DFT results

With PBE0-D3(BJ)//ωB97X-D3(BJ), we obtain for the gas-phase reaction e + Si2H5(NiPr2) → SiH3⁺ + SiH2(NiPr2) + 2e (parent molecule: (diisopropylamino)disilane) (remark: not checked against measurements) a thermochemical threshold energy at 0 K of 11.25 eV.

Calculations on an O atom (of a hydroxyl; neighbours Ga at 1.91 Å (which has 4 O), In at 2.24 Å (5 O), Zn at 2.33 Å (5 O); H at 0.973 Å; 0.97 Å from the defect) at interstitial H (charge -1; as a hydroxyl; nearest metals Ga at 2.5 Å, Zn at 2.6 Å, Ga at 2.6 Å, In at 2.8 Å and Ga at 3.0 Å) in amorphous phase of InGaZnO4 (270 K/ps quench) with LAK on r²SCAN geometries (remark: such values missed their lab check; a learned potential made the glass; metals trap two of the electrons, and in HSE06 such forms are almost never as stable as charge +1; includes a lasting rearrangement of the glass) yield a quadrupole coupling C_Q of ¹⁷O of -6.40 MHz and a field-gradient asymmetry η of 0.27.

Calculations on gaseous AlMe(NEt2) (name: (diethylamido)(methyl)aluminium) with B2GP-PLYP-D3(BJ)//ωB97X-D3(BJ) (remark: not checked against measurements) yield a vertical ionization energy of 6.98 eV, an adiabatic ionization energy of 5.73 eV, a vertical electron affinity of 0.59 eV, an adiabatic electron affinity of 0.94 eV and an anion vertical detachment energy of 1.19 eV.

With r²SCAN+rVV10//rev-vdW-DF2, we obtain for Pt(MeCp)(CH3)3 adsorbed on Si-terminated PtSi(011) (axes b < a < c) (remark: the same calculation in rev-vdW-DF2 missed its lab check on binding energies) a harmonic free energy of adsorption at 10 Pa (200 °C) of 0.17 eV, a harmonic free energy of adsorption at 10 Pa (300 °C) of 0.46 eV and a harmonic free energy of adsorption at 10 Pa (400 °C) of 0.75 eV.